Simulation summary

Formula; Symmetry; Case; Method; Remark; Result
gas-phase dissociative ionization e⁻ + Ru(MeCp)(NH2) → Ru(MeCp) + NH2⁺ + 2 e⁻; -; -; PBE0-D3(BJ)//ωB97X-D3(BJ); not checked against measurements; thermochemical threshold at 0 K 15.02 eV
gas-phase electron–MoO₂Cl₂(AsH₃) collision process yielding the MoOCl₂(AsH₃)⁺ fragment ion, a neutral O atom and 2 free electrons; -; -; PBE0-D3(BJ)//ωB97X-D3(BJ); not checked against measurements; thermochemical threshold at 0 K 12.79 eV
amorphous InGaZnO₄ (a-InGaZnO₄); -; "Zn atom (neighbours O at 2.09, 2.11, 2.11 and 2.28 Å; H at 1.61 Å; nearest metal Zn at 2.75 Å; 1.61 Å from the defect) at interstitial H (charge -1; as H on metal; nearest metals Zn at 1.6 Å, Zn at 1.8 Å, In at 2.7 Å, In at 2.7 Å and Zn at 3.2 Å)"; r2SCAN meta-GGA; "not checked against measurements; a learned potential made the glass; usually not the lowest form at this charge; includes a lasting rearrangement of the glass; without the cell's charged background, about 0.2 eV higher per unit of positive charge; with the core hole its sign may differ"; "Zn 1s binding energy shift in the initial-state approximation, relative to the Zn mean in the pristine film 0.53 eV; defect-induced initial-state shift in the Zn 1s binding energy of the same atom 0.26 eV"
amorphous In-Ga-Zn-O (In:Ga:Zn = 3:1:1); -; "In atom (with a share of the trapped electrons; neighbours O at 2.10, 2.13, 2.14 and 2.22 Å; nearest metal In at 3.05 Å; 1.91 Å from the defect) at an O vacancy (charge 0; the missing O was bonded to 3 In; nearest metals In at 1.9 Å, In at 1.9 Å, In at 2.0 Å, Ga at 3.5 Å and In at 3.8 Å)"; r²SCAN ΔSCF; "not checked against measurements; a learned potential made the glass"; core-electron binding energy shift ΔCEBE of In 3d from the In mean in the defect-free film 0.07 eV
α-cristobalite SiO₂(101) surface with 4.9 single silanols/nm²; -; etch step (*O)3Si(OH) + HCOOH(g) → (*O)2Si(OCHO)(OH) + *OH (HCOOH breaking the Si-O back bond), simulation box with 1.63 nm² in-plane area; HSE06-D3(BJ)//r²SCAN+rVV10 with a CCSD(T) cluster correction; r2SCAN+rVV10 missed its lab check on barriers; "activation energy from the adsorbed state 1.73 eV; TS energy relative to isolated reactants 0.94 eV; reverse activation energy 0.24 eV; overall forward barrier (maximum energy rise between any two states in reaction order) 1.73 eV"
surface step H₂O* + I* ⟶ HI* + OH* on θ-CuAl₂(001) terminated by Al; -; -; r²SCAN+rVV10//rev-vdW-DF2; the same calculation in rev-vdW-DF2 missed its lab check; activation barrier with respect to the separately adsorbed reactants 0.76 eV
AlIn₃As₄; P-43m; substitutional hydrogen on the arsenic site (H_As), ordered phase of the alloy, optimal growth conditions for incorporation, chemical potentials of -0.71 eV (H) and -0.72 eV (As) relative to their elemental references; r²SCAN+rVV10 with HSE06 band edges; not checked against measurements; "formation energy E_f of the defect with charge +2 for a Fermi level at the top of the valence band 1.79 eV; formation energy E_f of the defect with charge +1 for a Fermi level at the top of the valence band 2.40 eV; formation energy E_f of the defect with charge 0 for a Fermi level at the top of the valence band 2.57 eV; formation energy E_f of the defect with charge -1 for a Fermi level at the top of the valence band 3.68 eV; formation energy E_f of the defect with charge -2 for a Fermi level at the top of the valence band 5.00 eV; midgap formation energy 2.57 eV"
bixbyite diindium trioxide; Ia-3; nitrogen–nitrogen complex (N_O–N_O), charge +3, spin 1/2, about C1 symmetry, nucleus: In with 5 O at 2.08 to 2.17 Å, 2.75 Å from the atom with the most spin; DD-PBE0 on HSE06 geometries; the isotropic part lacks core polarization; "indium-115 isotropic HFC constant 22.1 MHz; axial component of the ¹¹⁵In hyperfine tensor, (A∥ − a_iso)/2 2.58 MHz"
indium substituting for aluminum near the interface of amorphous Al₂O₃ on amorphous InGaZnO₄; -; 5.1 Å from interface 1 in a-Al₂O₃, coordinated by 5 O; HSE06 hybrid DFT; one site in one model; "net spin magnetic moment in charge state 0 0.00 μB; nearest-neighbour distance of the In atom (In–O), q = 0 2.007 Å; IAO charge on the indium atom (q = 0) 1.30 e"
non-crystalline AlOF; -; reaction Al(NH3)2* + 3 F* → Al vacancy + AlF3(NH3)2(g) at a top Al atom (originally bonded to 4 F and 2 O), rebuilt surface, 1.39 nm² simulation cell; ωB97M-V//r²SCAN+rVV10; "not checked against measurements; a state may be metastable; one site of one small amorphous model"; desorption energy of the volatile etch product 4.13 eV
surface step cyclo[C(CH₂CH₃)(SiH₂)CHCHCHCH]* → cyclo[C(CH₂CH₃)(SiH)CHCHCHCH]* + H* on the Ni-terminated δ-Ni₂Si(100) surface, axes b < a < c; -; -; rev-vdW-DF2; -; "breaking Si-H bond distance at the TS 2.16 Å; magnitude of the imaginary vibrational wavenumber at the saddle point, slab kept rigid 480 cm⁻¹; Bader charge on the adsorbate in the transition state (net) -0.07 e; zero-point energy correction to the forward activation energy -0.06 eV"
indium monoarsenide; -; substitutional chlorine on the arsenic site (Cl_As), charge state +2, free-carrier scattering neglected, defect concentration 1 × 10²⁰ cm⁻³; HSE06 (partly with r²SCAN force constants) + T-matrix and Boltzmann transport; "the same calculation in r2SCAN missed its lab check on dopants that give free carriers; the defect's scattering is probably a little low"; "mean phonon-defect scattering rate τ⁻¹ at 0.5 THz from the force-constant perturbation VK alone 0.52 ns⁻¹; mean phonon-defect scattering rate τ⁻¹ at 1 THz from the force-constant perturbation VK alone 43 ns⁻¹; mean phonon-defect scattering rate τ⁻¹ at 1.5 THz from the force-constant perturbation VK alone 31 ns⁻¹; mean phonon-defect scattering rate τ⁻¹ at 2 THz from the force-constant perturbation VK alone 68 ns⁻¹"
Hf(NH)Cl(ads) → HfNCl(ads) + H(ads) on HfN(100) with mixed Hf/N termination; -; -; harmonic transition-state theory on r²SCAN+rVV10//rev-vdW-DF2; "the same calculation in rev-vdW-DF2 missed its lab check on barriers; the program warned about an electronic state; the barrier may be too low, as DFT didn't follow the whole path"; "log10 of the rate constant of the forward reaction in s⁻¹ at 200 °C 1.6; log10 of the rate constant of the forward reaction in s⁻¹ at 300 °C 3.6; log10 of the rate constant of the forward reaction in s⁻¹ at 400 °C 5.0; 300 °C reverse rate constant per site at unit coverages, log10(k/s⁻¹) 5.2"
0.5 ML O(3-fold hollow)/Mo(110)-(2×1); -; "Si atom (in Cl3Si; bonded to 3 Cl, and to O of the surface) of reacted SiCl4 (split into Cl3Si (on O) and Cl (on Mo)), θ = 0.89 nm⁻²"; r²SCAN on r²SCAN+rVV10 geometries; other products may be lower; "ground-state partial charge on Si from Bader analysis 2.98 e; Bader charge on Si in the core-hole state, including the charge of the hole 2.47 e; change in adsorbate Bader electron population from the ground state to the core-hole state (overestimates electron transfer) 0.68"
sodium–rhodium neutral-atom pair in isolation; -; spin treatment: unrestricted, state: lowest found; scalar-relativistic LDA; unlike r2SCAN's; "difference between the numbers of majority- and minority-spin electrons at 0.2 Å 0.00; difference between the numbers of majority- and minority-spin electrons at 0.25 Å 0.00"
TiN (100), bare; -; reaction HBpin → B(pin)* + H* (HBpin = pinacolborane), 10 Pa gas pressure, 1.16 nm² cell; transition-state theory on rev-vdW-DF2//r²SCAN+rVV10; "this method missed its lab check on sticking probabilities; with estimated vibrations"; log10(k/s⁻¹) from the adsorbed state at 250 °C 2.1
aqueous [Cd(C3H2O4)(H2O)6]; -; "distorted capped trigonal prismatic, singlet, ligand bound by 1 carboxyl O; ligand, in any protonation state: malonate"; ωB97M-V/SMD//B3LYP-D4 with no outer waters; -; "IAO net charge q(Cd) 1.59 e; intrinsic atomic orbital charge on the malonate ligand -1.66 e; mean IAO charge of the aqua ligands 0.01 e; partial charge on the most positive H atom from intrinsic atomic orbital analysis 0.430 e"
adsorbed CH₃O on the Al/Ni-terminated (110) surface of NiAl; -; slab area 0.94 × 10⁻¹⁴ cm² per cell; RPBE//rev-vdW-DF2; "not checked against measurements; the surface itself rearranges; at best metastable in rev-vdW-DF2; may be far too high, as forms that rebuild the surface were set aside"; ΔEf per adsorbate at θ = 12.8 nm⁻² (ref. CH₄(g), H₂O(g), H₂(g)) 1.78 eV
CaAuCd; Pnma; r2SCAN structure, axes b < a < c; r²SCAN + SOC + Boltzmann transport with a constant mean free path; not checked against measurements; "relative resistivity change in a transverse magnetic field (orbital effect, averaged over three axes, B times mean free path of 100 T nm) 2.8 %; relative resistivity change in a transverse magnetic field (orbital effect, averaged over three axes, B times mean free path of 1000 T nm) 57 %; orbital Δρ/ρ (B ∥ I, three-axis average, Bℓ = 100 T nm) 0.81 %; orbital Δρ/ρ (B ∥ I, three-axis average, Bℓ = 1000 T nm) 15 %"
amorphous In-Ga-Zn-O (In:Ga:Zn = 4:2:3); -; "In atom (with a share of the trapped electrons; neighbours O at 2.09, 2.20, 2.20 and 2.33 Å; nearest metal In at 2.75 Å; 2.15 Å from the defect) at an O vacancy holding one H (charge -1; as H on metal; the missing O was bonded to 3 In; nearest metals In at 1.7 Å, In at 2.1 Å, In at 2.3 Å, Ga at 3.0 Å and Zn at 3.1 Å)"; LAK on r²SCAN geometries; "such values missed their lab check, which had only other elements; a learned potential made the glass; it may ionize in a larger cell; metals trap two of the electrons, and in HSE06 such forms are almost never as stable as charge +1"; "C_Q (e²qQ/h) of ¹¹⁵In -225 MHz; asymmetry parameter of the nuclear quadrupole interaction 0.38"
β-trisilicon tetranitride; -; substitutional erbium on the silicon site (Er_Si); HSE06 hybrid DFT; not checked against measurements; "E_ZPL (electron capture, initial charge 0) 5.14 eV; Franck–Condon relaxation energy on electron trapping by the 0 charge state 2.16 eV; vertical emission energy for radiative electron capture by the 0 state 2.99 eV; emission bandwidth at 300 K for electron capture by a center of charge 0 0.94 eV"
amorphous Al2O3 with 7.2 OH per nm²; -; "reaction C6H5S* + H2 → PhSH + H* at a full inhibitor layer of benzenethiol (bound by PhSH + OH* → C6H5S* + H2O; 2.7 per nm²), 1.11 nm² cell, gas at 10 Pa"; transition-state theory on ωB97M-V//r²SCAN+rVV10; "r2SCAN+rVV10 missed its lab check on layers' densities and losses; a higher saddle may lie on the way; includes a surface proton's move; one patch of a glass that a learned potential made; other bonds change too; the reference surface relaxed to a lower form; the slab has a lower form"; "activation energy for reaction out of the adsorbed state from the Arrhenius equation at 250 °C 1.45 eV; log10(k/s⁻¹) from the adsorbed state at 250 °C -2.9"
reaction [Hf(OH)₄(H₂O)₂] + C₃H₆O₃ ⇌ [Hf(C₃H₄O₃)(OH)₂(H₂O)₃] + H₂O in aqueous solution; -; ligand, in any protonation state: L-lactate; PBE0-D3(BJ)/SMD//B3LYP-D4 with 12 explicit outer waters; not checked against measurements, and ωB97M-V/SMD's mean absolute error on binding constants is 1.8 log units; decimal logarithm of the equilibrium constant K at 25 °C 8.3
carbon–fluorine neutral-atom pair in isolation; -; lowest-energy state found, with respect to the isolated atoms; scalar-relativistic r²SCAN; not checked against measurements; "two-body interaction energy at 0.25 Å separation 839.9 eV; two-body interaction energy at 0.3 Å separation 584.0 eV; two-body interaction energy at 0.35 Å separation 420.7 eV; two-body interaction energy at 0.4 Å separation 301.3 eV; two-body interaction energy at 0.45 Å separation 214.0 eV; two-body interaction energy at 0.5 Å separation 150.8 eV"
antimony–lanthanum neutral-atom pair in isolation; -; lowest of the calculated electronic states; scalar-relativistic r²SCAN; -; "energy of the highest occupied orbital at an internuclear distance of 1.4 Å -2.60 eV; energy of the highest occupied orbital at an internuclear distance of 1.5 Å -2.75 eV; energy of the highest occupied orbital at an internuclear distance of 1.6 Å -3.12 eV; energy of the highest occupied orbital at an internuclear distance of 1.8 Å -2.78 eV; energy of the highest occupied orbital at an internuclear distance of 2 Å -3.31 eV; energy of the highest occupied orbital at an internuclear distance of 2.2 Å -3.17 eV"
amorphous In-Ga-Zn oxide (In:Ga:Zn = 2:2:1); -; "Ga atom (with a share of the trapped electrons; neighbours O at 1.95, 2.03 and 2.03 Å; nearest metal Zn at 2.50 Å; 2.89 Å from the defect) at interstitial H (charge -1; as a hydroxyl; nearest metals Zn at 2.5 Å, In at 2.7 Å, In at 2.8 Å, Ga at 2.9 Å and Zn at 2.9 Å)"; r2SCAN meta-GGA; "a learned potential made the glass; it may ionize in a larger cell; metals trap two of the electrons, and in HSE06 such forms are almost never as stable as charge +1; includes a lasting rearrangement of the glass"; increase in s-electron count within the atomic sphere relative to the same atom without the defect 0.17
gaseous BiI2; -; name: bismuth diiodide; r²SCAN-D4//ωB97X-D3(BJ); "not checked against measurements; probably a little low, as the bonds to iodine come out too short"; "electron affinity (vertical) 1.97 eV; vertical detachment energy of the anion 3.29 eV"
dissociative (e,2e) reaction of gas-phase PbCl₂ leading to neutral PbCl and the Cl⁺ ion; -; -; B2GP-PLYP-D3(BJ)//ωB97X-D3(BJ); not checked against measurements; thermochemical threshold at 0 K 16.27 eV
amorphous Ga₂O₃ (a-Ga₂O₃); -; "Ga atom (neighbours O at 1.84, 1.88, 1.92 and 1.99 Å; nearest metal Ga at 2.72 Å; 1.82 Å from the defect) at an O vacancy holding one H (charge 0; as H on metal; the missing O was bonded to 3 Ga; nearest metals Ga at 1.8 Å, Ga at 1.8 Å, Ga at 2.5 Å, Ga at 3.1 Å and Ga at 3.4 Å)"; LAK on r²SCAN geometries; "a learned potential made the glass; this form is never the stable one in HSE06"; "atomic s spin population ρs in the PAW sphere 0.017 electrons; p contribution to the atom's net spin in its projector augmented-wave (PAW) sphere 0.023 electrons; d-orbital spin population in the atom's PAW sphere 0.011 electrons"
Mg-doped wurtzite ZnO with Mg on 33.3% of cation sites; -; (0001)-oriented film at 0% epitaxial strain, biaxial, one Zn₃₂Mg₁₆O₄₈ special quasirandom structure, uniform switching through the hexagonal layered (h-BN-type) phase; DFT-LDA; "the same calculation in r2SCAN+rVV10 missed its lab check; real films switch at far lower fields"; "intrinsic coercive field from the maximum slope of the switching path, forward 24.8 MV/cm; intrinsic coercive field for backward switching, from the steepest slope of the energy path 24.8 MV/cm"
wurtzite beryllium monoxide; P6₃mc; substitutional magnesium on the beryllium site (Mg_Be); r2SCAN meta-GGA; this charge state isn't settled; "nearest-neighbour Mg–O distance, charge state +1 1.85 Å; off-center distance of the Mg dopant, charge state +1 0.11 Å"
indium gallium oxide (amorphous, 3 In per 1 Ga); -; "O atom (bonded to 2 In and 1 Ga; 3.90 Å from the defect) at interstitial H (charge -1; as a hydroxyl; nearest metals In at 2.6 Å, In at 2.7 Å, In at 2.8 Å, In at 2.9 Å and In at 3.1 Å)"; r2SCAN meta-GGA; "such values missed their lab check; a learned potential made the glass; it may ionize in a larger cell; metals trap two of the electrons, and in HSE06 such forms are almost never as stable as charge +1"; "¹⁷O C_Q 5.44 MHz; asymmetry parameter of the nuclear quadrupole interaction 0.32"